r2SCAN run on clean Ge(100)-p(2×2) buckled-dimer surface after addition of 3.1 Br atoms per nm², recoil ejection of Br from the surface, Br recoil perpendicular to and away from the surface, outermost site, 1 Br–Ge surface bond, cell area 1.28 nm², 0 K (remark: Bader's method divides the host's own bonds unreliably) finished: mean Bader charge of the Ge bonded to it (before the kick) = 0.38 e